First-principles data

We ran PBEsol on tetragonal In4NSb3 [P-4m2] and found that its formation enthalpy is 0.15 eV atom⁻¹.
When orthorhombic tungsten platinum telluride WPt3Te8 [Imm2] is calculated with r2SCAN+rVV10 (remark: doubtful: it includes the strain energy of another functional's geometry), the formation enthalpy is -0.06 eV atom⁻¹.